{"compound": "TaW", "space_group": "R-3m", "method": "PBE", "formation energy [eV/atom]": 0.39}
{"compound": "Ca3Fe2O6", "space_group": "I4/mmm", "system": "at the lattice parameters of Sr3Fe2O6", "method": "LDA", "remark": "doubtful", "density of states within about 0.4 eV of the Fermi level [states/eV per atom]": 0.492}
{"compound": "Ag2Sb", "space_group": "R-3m", "method": "PBEsol", "formation energy [eV/atom]": 0.12}
{"compound": "TiPd6Ge3Si3", "space_group": "P3m1", "method": "RPBE", "remark": "not the ground state; doubtful: it includes the strain energy of another functional's geometry", "formation energy [eV/atom]": -0.32}